Mo5WTa4 (110) surface [P4/mmm], d_slab = 6.8 Å
functional: HSE06
remark: doubtful: it includes the strain energy of another functional's geometry
specific surface energy: 3.27 J/m^2